{"compound": "LaLuO3", "space_group": "P3m1", "method": "MS2", "remark": "doubtful: it includes the strain energy of another functional's geometry", "ΔH_f [eV/atom]": -3.4}